{"compound": "Ni6FeMn", "space_group": "P4/mmm", "system": "(001) biaxial strain, ε∥ = +1.6%, ε⊥ = 0", "method": "DFT-LDA", "avg. NN distance rNN [angstrom]": 2.453, "min. Fe–1NN distance [angstrom]": 2.442, "distance from Fe to its farthest first-shell neighbor [angstrom]": 2.481}
{"compound": "CuAu-ordered Ga2PAs", "space_group": "P-4m2", "system": "-1.6% biaxial strain in the (001) plane", "method": "DFT (PBE)", "calculated minimum direct band gap [eV]": 0.884, "experimental value": "GaP0.5As0.5 (alloy, F-43m): smallest direct gap = 2.04 eV (polycrystal, 1e+17 carriers per cm³, 300 K, electroreflectance)"}
{"compound": "MgZn2O3", "space_group": "Cc", "method": "r2SCAN meta-GGA", "remark": "doubtful: it includes the strain energy of another functional's geometry", "relative energy vs. Imm2 ordering [meV per atom]": -0.098}
{"compound": "Li5In4", "space_group": "P-3m1", "system": "+0.8% uniaxial strain along [11-20]", "method": "DFT (PBEsol)", "atomic volume [Å^3/atom]": 18.8}
{"compound": "chalcopyrite zinc germanium diarsenide", "method": "r2SCAN+D3(BJ)", "remark": "doubtful: it includes the strain energy of another functional's geometry", "E_f [eV/atom]": -0.20, "experimental value": "formation enthalpy = -73.2 kJ/mol"}
{"compound": "niobium trialuminide", "space_group": "I4/mmm", "method": "DFT (PBE)", "DOS near EF (about ±0.2 eV) [states/eV per atom]": 0.353}
{"compound": "ZnK6Se4", "space_group": "P63mc", "system": "-1.5% isotropic strain within the (0001) plane", "method": "DFT (PBE)", "hole effective mass (harmonic mean over directions) [m0]": 1.186, "energy difference ΔE with respect to the unstrained lattice [meV per atom]": 1.883, "average of the two in-plane principal stresses (tension taken as positive) [GPa]": -0.582}
{"compound": "GeSb2Te4", "system": "sheet, -0.5% uniaxial strain in its plane, at right angles to a shortest lattice vector", "method": "r2SCAN meta-GGA", "energy difference ΔE with respect to the unstrained lattice [meV per atom]": 0.210, "σ2D (uniaxial, tensile positive) [N/m]": -0.498}
{"compound": "wurtzite beryllium monosulfide", "space_group": "P63mc", "method": "PBE+D2", "calculated band gap [eV]": 3.65, "experimental value": "BeS (F-43m): band gap = 5.5 eV"}
{"compound": "GaAl5N4As2", "space_group": "P3m1", "system": "+1.5% biaxial strain in the (0001) plane", "method": "r2SCAN meta-GGA", "DOS near EF (about ±0.4 eV) [states/eV per atom]": 0.082}
{"compound": "niobium monophosphide", "space_group": "P63/mmc", "system": "initial structure: wurtzite", "method": "r2SCAN meta-GGA", "remark": "doubtful: it includes the strain energy of another functional's geometry", "energy difference ΔE with respect to the Pnma phase [meV per atom]": 281.4}
{"compound": "Al4TeSe2S", "space_group": "P3m1", "system": "on the lattice of Ga4TeSe2S", "method": "PBE+D3(BJ)", "conduction-band effective mass [m0]": 0.43}
{"compound": "ScInAlGaO6", "space_group": "R3", "system": "-1.5% biaxial strain in the (0001) plane", "method": "DFT (PBEsol)", "remark": "doubtful", "out-of-plane strain normal to (0001) [%]": 1.228}
{"compound": "VTiC2", "space_group": "R-3m", "system": "-2% isotropic strain within the (11-20) plane", "method": "r2SCAN meta-GGA", "atomic volume [Å^3/atom]": 9.2}
{"compound": "Ga3In3N4Sb2", "space_group": "P3m1", "method": "r2SCAN+rVV10", "DOS near EF (about ±0.4 eV) [states/eV per atom]": 0.211}
{"compound": "FeCoNi2", "space_group": "R3m", "system": "at 1.5 GPa", "method": "DFT (PBEsol)", "ΔV/V [%]": -0.683}